r²SCAN+rVV10 gives Cs2CoMnF6 (Fm-3m) a ΔHf of -2.8 eV per atom.
DFT-PBE predicts that HfZnF6 (#225) has a crystallographic density Dx of 4.41 g/cm3, an E_compound − E_competing phases of -44 meV/atom and a cohesive energy per atom of 5.04 eV per atom.
DFT-r2SCAN gives KLuS2 (potassium lutetium sulfide) (#194) a compression modulus of 49 GPa.
G0W0@r²SCAN, before the exciton predicts that Sr(SCN)2 (C2/c) has a calculated G0W0 band gap without excitonic effects of 6.59 eV.
r²SCAN+U+rVV10 predicts that Mn4AsCl5 (#10) has a largest atomic magnetic moment of 4.26 Bohr magnetons, a magnetization of 0.00 T and an energy of the lowest non-ferromagnetic order relative to the ferromagnetic state of -129.1 meV per magnetic atom.
r²SCAN+U predicts that MnNaBO3 (#15) has an atomic volume of 11 A^3/atom.
DFT-r2SCAN predicts that Sn4IrK (#140) has a calculated energy gap of 0.0 eV.
r²SCAN+rVV10 gives FeAgKTe2 (#119) an atomic volume of 28 A^3/atom.
derived from r²SCAN and from AFQMC on cohesion (with the RPA's size correction) gives monoclinic AlGaO3 (#12) an AFQMC cohesive energy density of 0.579 eV/Å³.
DFT-r2SCAN predicts that Al4ZrC4 (#164) (spin polarization neglected) has a ΔHf of -0.4 eV per atom.
r²SCAN+U predicts that Co2VO4 (Imma) (remark: the magnetic order is undecided) has a net magnetization of 0.1 μ_B/atom. As measured, Co2VO4 (spinel, Fd-3m) has a saturation moment per atom of 0.03 μB.
r²SCAN+rVV10 predicts that Fe3Te (#129) (remark: the magnetic order is undecided) has a largest atomic magnetic moment of 3.07 Bohr magnetons, a magnetization of 0.00 T, a magnitude of the spin polarisation of the Fermi-level density of states of 0.0 % and an energy of the lowest non-ferromagnetic order relative to the ferromagnetic state of -1 meV per magnetic atom.
DFT-r2SCAN gives ScKCl3 (#62) a ΔHf of -2.2 eV per atom.
DFT-r2SCAN gives Ba2Sb (#139) a largest atomic magnetic moment of 0.05 Bohr magnetons, a magnetization of 0.02 T, a magnitude of the spin polarisation of the Fermi-level density of states of 2 % and an energy of the lowest non-ferromagnetic order relative to the ferromagnetic state of 0.0 meV per magnetic atom.
DFT-r2SCAN gives Ca2CuFeO3S (P4/nmm) an atomic volume of 14 A^3/atom.
DFT-r2SCAN gives LiMg2AlF8 (P312) a calculated direct band gap of 8.69 eV.
DFT-r2SCAN predicts that Ca3V2O8 (calcium orthovanadate) (#166) has a net magnetization of 0.0 μ_B/atom.
r²SCAN+rVV10 predicts that Au2Ba3O6 (#12) has an atomic volume of 18 A^3/atom.
DFT-r2SCAN predicts that RbCl3 (#180) has an atomic volume of 32 A^3/atom.
DFT-r2SCAN predicts that YbAs2O4Cl (Pnc2) has a crystallographic density Dx of 6.02 g/cm3, an E_compound − E_competing phases of -19 meV/atom, a cohesive energy per atom of 4.52 eV per atom and a density of states at the Fermi level of 0.26 per eV per atom.
DFT-r2SCAN predicts that Zn4Au3La4Si3 (#38) has an atomic volume of 22 A^3/atom.
r²SCAN+rVV10 predicts that Ti2CBr2 (#164) has a calculated energy gap of 0.0 eV.
r²SCAN+U gives LuNiO3 (lutetium nickelate) (#14) a largest atomic magnetic moment of 1.49 Bohr magnetons, a magnetization of 0.23 T and an energy of the lowest non-ferromagnetic order relative to the ferromagnetic state of 26 meV per magnetic atom. In experiments on LuNiO3 (P21/c), the ordered moment is 1.4 μB (monoclinic P21/n, for Ni, larger-moment Ni site, charge-ordered).
DFT-PBE gives AuRb2F4 (#14) a net magnetization of 0.1 μ_B/atom.
DFT-r2SCAN predicts that Ir3EuP (#129) has a net magnetization of 0.0 μ_B/atom.
DFT-r2SCAN gives MoCoN2 (#194) a ΔHf of -0.4 eV per atom.
DFT-r2SCAN predicts that VFe2Si (#225) has an E_compound − E_competing phases of -32 meV/atom, a cohesive energy per atom of 5.03 eV per atom and a density of states at the Fermi level of 0.36 per eV per atom.
r²SCAN+rVV10 gives La2Ba4SiTe5 (#164) an atomic volume of 39 A^3/atom.
DFT-r2SCAN gives SnPtNiYSi (#129) a ΔHf of -0.9 eV per atom.
r²SCAN+U gives VMnLiO4 (#82) a net magnetization of 0.0 μ_B/atom.
r²SCAN+rVV10 gives HgAgTlO2 (#15) a compression modulus of 36 GPa.
DFT-HSE06 gives TiBa4Ge3O12 (#1) an atomic volume of 17 A^3/atom.